Calculations on BP (F-43m) with S on 3.12% of the P sites (1.3×10²¹ cm⁻³) (periodic array of neutral dopants, at the undoped r2SCAN lattice, no spin-orbit coupling) with r2SCAN meta-GGA (remark: not checked against measurements) yield a Fermi level above the conduction band edge (undoped host with as many electrons in jellium) of 0.305 eV.
With r2SCAN meta-GGA, we obtain for a Ga atom (bonded to 4 O at 1.81 to 1.88 Å) in amorphous gallium-zinc oxide (5:1 Ga:Zn) (pristine, quenched model 3) (remark: such values missed their lab check; a learned potential made the glass) a quadrupole coupling C_Q of ⁷¹Ga of 24.0 MHz and a field-gradient asymmetry η of 0.62.
Calculations on the 90 O atoms in amorphous gallium-zinc oxide (1:1 Ga:Zn) (pristine, quenched model 3) with r2SCAN meta-GGA (remark: such values missed their lab check; a learned potential made the glass) yield a mean size of the quadrupole coupling C_Q of ¹⁷O (over all) of 4.23 MHz, a mean size of the quadrupole coupling C_Q of ¹⁷O (over the 63 bonded to 3 metals) of 4.95 MHz and a mean size of the quadrupole coupling C_Q of ¹⁷O (over the 27 bonded to 4 metals) of 2.55 MHz.
Calculations on an interstitial O atom in cubic ordered In$_{0.25}$Al$_{0.75}$P (No. 215) (ordered alloy) with DD-RSH-CAM (remark: a lower state may be missing; a charge may not be stable; this method missed its lab check) yield a transition level above valence band (0/-2) of 1.76 eV and a transition level below conduction band (0/-2) of 0.79 eV.
With r2SCAN meta-GGA, we obtain for cubic Ru (No. 225) (sheared along [11$\bar{2}$] on the (111) plane with hydrostatic pressure held at 8 GPa, remaining stresses relaxed, stress and strain referenced to the hydrostatically compressed crystal) (remark: not checked against measurements; in r2SCAN an instability sets in before the peak) an ideal shear strength (first peak of the true stress) of 25.4 GPa and an engineering shear strain at the peak stress of 21 %.
Calculations on AlH$_2$(CH$_2$CHCH$_2$) adsorbate on Ni$_2$Al$_3$(10$\bar{1}$1), Al-terminated with detailed balance with unit sticking on optB88-vdW//rev-vdW-DF2 (remark: the same calculation in rev-vdW-DF2 missed its lab check on binding energies) yield a log10 of the desorption rate constant in s⁻¹ (200 °C) of -8.5, a log10 of the desorption rate constant in s⁻¹ (300 °C) of -3.7 and a log10 of the desorption rate constant in s⁻¹ (400 °C) of -0.3.
With r2SCAN meta-GGA, we obtain for Lu at the Hf position in monoclinic HfO$_2$ (net charge -1 e) (remark: such values missed their lab check, which had only other elements; the frozen core may make Hf's shifts 10 to 20% too large) an initial-state Hf 4f binding-energy shift from the perfect crystal (one atom 3.3 Å from the defect's centre) of -0.30 eV, an initial-state Hf 4f binding-energy shift from the perfect crystal (mean over 2 atoms 3.4 Å from the defect's centre, the lower in value of 2 sorts there) of -0.28 eV, an initial-state Hf 4f binding-energy shift from the perfect crystal (mean over 3 atoms 3.4 Å from the defect's centre, the higher in value of 2 sorts there) of -0.21 eV and an initial-state Hf 4f binding-energy shift from the perfect crystal (one atom 3.5 Å from the defect's centre) of -0.21 eV.
With r²SCAN on HSE06 geometries, we obtain for the Ca-Mg pair (Ca$_\text{Al}$–Mg$_\text{Al}$) in AlN (charge +1, spin 3/2, about Cs symmetry, nucleus: Al with 4 N at 1.85 to 1.95 Å, 4.08 Å from the atom with the most spin, mean of 2 alike) (remark: a state with opposed spins is lower; the ground state is unsure; the isotropic part lacks core polarization) an isotropic ²⁷Al hyperfine coupling a of -7.08 MHz and an axial ²⁷Al hyperfine coupling b (A∥ = a + 2b) of 0.23 MHz.